DFT results

[r2SCAN+rVV10] orthorhombic Ca1 P4 Sr2 in Fdd2, #43, at 600 K: cubic forces at classical thermal displacements percent of harmonic = 29, four phonon percent of heat carrying phonons scattering = 16, tunnelling percent of conductivity = 20